Computed values

| crystal | space group | system | functional | cleavage energy [J/m2] |
|---|---|---|---|---|
| rhombohedral MoS$_{2}$ | - | 2D sheet, 1 layer | r2SCAN+D3(BJ) | 0.44 |
| Ge2SSe | P21/m | sheet, 1 layer | rVV10 | 0.50 |